Simulation summary

| Compound | Symmetry | System | Functional | Remark | net magnetization [Bohr magnetons per atom] |
|---|---|---|---|---|---|
| trigonal ruthenium iridium lead oxide (RuIrPbO6) | P312, No. 149 | at 8 GPa | optB88-vdW | - | 0.07 |
| rhombohedral intermetallic CoPdNi2 | R3m, No. 160 | (0001) in-plane biaxial strain of +2.4%, no out-of-plane cell relaxation | LDA | - | 0.85 |
| tetragonal intermetallic Mn3FeNi2 | P4/mmm, No. 123 | - | BLYP | doubtful: the cells may be in different spin or electronic states, so their differences needn't come from the stated change | 2.40 |
| tetragonal intermetallic Y3FeZn2 | P4/mmm, No. 123 | - | HSE06 | doubtful: the cell isn't fully relaxed | 0.27 |
| tetragonal intermetallic MnCoZn4 | P4/mmm, No. 123 | uniaxial strain ε = -3% along [100] | LDA | - | 0.43 |
| trigonal calcium vanadium zinc fluoride (CaVZnF6) | P312, No. 149 | - | AM05 | - | 0.33 |
| hexagonal vanadium telluride (VTe2) | P-6m2, No. 187 | - | rVV10 | - | 0.31 |
| FeZn3Te4 | P-42m | - | PBEsol | - | 0.00 |